Q: What does r²SCAN+rVV10 give for trigonal Li₂UBr₆ [P3̄1c, no. 163]?
A: The energy above hull is 0.0 meV/atom, the cohesive energy is 3.69 eV/atom and the density is 4.75 g/cm³.

Q: What does r²SCAN give for monoclinic Ga₃AlN₄ [Pm, no. 6]?
A: The band gap's slope at 300 K is -0.41 meV/K, the band gap's zero point shift is -285 meV, the band gap's shift at 300 K is -348 meV, the band gap's change from 0 to 300 K is -63 meV and the mean electronic permittivity is 5.10.

Q: What does r²SCAN+SOC give for free carriers (electrons) in orthorhombic RuAsP [Pmn2₁, no. 31] (remark: The undoped crystal's own electrons and holes change the coefficient by 10 μV/K or more up to 10¹⁸ per cm³ at 600 K and up to 10¹⁹ at 900 K, and the second set's often at heavier doping and lower temperature too. Those values, of which some even have their sign reversed, hang on the gap, and on giving electrons and holes the same relaxation time. r2SCAN usually makes a gap too narrow. HSE06 gives these bands a gap of 0.98 eV)?
A: The highest power factor over relaxation time (with a coefficient of at least 100 microvolt per K, 600 K) is 26 ×10¹⁰ W/(m K² s).

Task: estimate the HSE06+SOC result for hole-type charge carriers in orthorhombic YScO₃ [Pnma, no. 62].
Answer: Seebeck coefficient at 600 K (doping 1e+18 per cm³) 689 μV/K, Seebeck coefficient at 600 K (doping 1e+19 per cm³) 492 μV/K, Seebeck coefficient at 600 K (doping 1e+20 per cm³) 299 μV/K and Seebeck coefficient at 600 K (doping 1e+21 per cm³) 142 μV/K

Task: estimate the r²SCAN result for orthorhombic CaSc₂O₄ [Pnma, no. 62].
Answer: highest mode slope 4.5 cm-1/GPa, highest mode Gruneisen parameter 1.02, least Gruneisen parameter of modes from 50 cm-1 -0.1 and bulk modulus 156 GPa

Task: estimate the r²SCAN result for orthorhombic NaHgPO₄ [Cmcm, no. 63].
Answer: rms displacement along one axis at 0 K (Na) 0.064 Å, rms displacement along one axis at 0 K (Hg) 0.037 Å, rms displacement along one axis at 0 K (P) 0.042 Å and rms displacement along one axis at 0 K (O) 0.062 Å

Task: estimate the r²SCAN+rVV10 and r²SCAN result for orthorhombic Ag₃TaSe₂S₂ [Cmm2, no. 35].
Answer: largest shear thickness coupling k2 0.8 %, largest clamped film e31f 0.07 C/m² and largest harvesting figure 0.12 GPa

Q: What does r²SCAN+SOC give for hole-type charge carriers in tetragonal Hg₄TeSeS₂ [I4̄2m, no. 121] (remark: The undoped crystal's own electrons and holes change the coefficient by 10 μV/K or more up to 10¹⁹ per cm³ at 300 K, up to 10²⁰ at 600 K and up to 10²⁰ at 900 K, and the second set's often at heavier doping and lower temperature too. Those values, of which some even have their sign reversed, hang on the gap, and on giving electrons and holes the same relaxation time. r2SCAN usually makes a gap too narrow)?
A: The highest power factor over relaxation time (with a coefficient of at least 100 microvolt per K, 300 K) is 6.0 ×10¹⁰ W/(m K² s) and the highest power factor over relaxation time (with a coefficient of at least 100 microvolt per K, 600 K) is 29 ×10¹⁰ W/(m K² s).

Q: What does r²SCAN+rVV10 and HSE06 give for orthorhombic C₁₂H₈Br₂MnN₄ [Pnnm, no. 58]?
A: The strongest infrared line is 701 cm-1, the strongest infrared line's intensity is 199 km/mol, the total infrared intensity is 1966 km/mol and the highest polar longitudinal frequency is 3224 cm-1.

Q: What does r²SCAN give for rhombohedral BiCuF₆ [R3̄, no. 148] (remark: may be too low, without LO-TO splitting)?
A: The highest phonon frequency is 534 cm-1.

Q: What does r²SCAN give for B1 ScN?
A: The band gap's slope at 300 K (by thermal expansion) is 0.04 meV/K, the band gap's zero point shift (by thermal expansion) is 14 meV and the band gap's shift at 300 K (by thermal expansion) is 20 meV.

Q: What does r²SCAN and r²SCAN+rVV10 give for Sn3As4 [P-43m]?
A: The electronic permittivity is 15.2, the ionic permittivity is 2.09, the refractive index is 3.89, the birefringence is 0.000, the reflectance below the gap is 0.350 and the electronic polarisability is 38.0 Å³ per formula unit.

Task: estimate the r²SCAN+rVV10 result for monoclinic TiGeTe₆ [C2/m, no. 12].
Answer: rms displacement along one axis at 298 K (Ti) 0.099 Å, rms displacement along one axis at 298 K (Ge) 0.114 Å and rms displacement along one axis at 298 K (Te) 0.122 Å

Task: estimate the r²SCAN+U result for pyrophanite (MnTiO3) [R-3].
Answer: nearest neighbours (Ti–O) 1.88 Å and nearest neighbours (Mn–O) 2.11 Å

Task: estimate the r²SCAN+U result for cubic perovskite SrFeO₃.
Answer: volume 11.4 Å³ per atom

Task: estimate the r²SCAN+SOC result for hole-type charge carriers in Ni2In-type SrH₂.
Answer: Seebeck coefficient at 300 K (doping 1e+18 per cm³) 423 μV/K, Seebeck coefficient at 300 K (doping 1e+19 per cm³) 229 μV/K and Seebeck coefficient at 300 K (doping 1e+20 per cm³) 72 μV/K